Calculations on solid Pd(C9H12F6NO2)2 (C9H12F6NO2 has SMILES COCCN=C(C)CC([O-])(C(F)(F)F)C(F)(F)F) (molecular crystal, space group P-1, Z = 1 in the primitive cell) with rev-vdW-DF2 yield a mean r(Pd–O) of 2.024 Å, a mean r(Pd–N) of 2.039 Å, a closest approach of fluorine and hydrogen atoms in different molecules of 2.43 Å, a shortest nonbonded H...H distance between molecules of 2.26 Å, a shortest nonbonded C...C distance between molecules of 3.41 Å and a closest approach of palladium and carbon atoms in different molecules of 4.02 Å.